DFT results

We ran HSE06 (relaxed in HSE06) on a doubly H-occupied O vacancy in amorphous InGaZnO4 (Fermi level at the conduction band minimum, against ½O2 and ½H2) (remark: a learned potential made the glass; not checked against measurements) and found that its standard deviation of the formation energy over sites, charge state +2 is 0.40 eV.